{"formula": "Ge dangling bond back-bonded to three O atoms near the GeO2/Ge(001) interface", "case": "3.7 Å into the amorphous GeO2 from interface 2, total charge 0, reaction: Ge• + HF → Ge-F + H", "xc": "RPBE", "remark": "one path at one site in one model; not checked against measurements", "EIS − E(DB⁰) − E(HF, gas) [eV]": 0.05, "transition-state energy relative to the isolated neutral dangling bond and gas-phase HF [eV]": 1.96, "EFS relative to neutral DB + HF(g) [eV]": 1.49, "reaction energy from isolated reactants to isolated products [eV]": 1.30}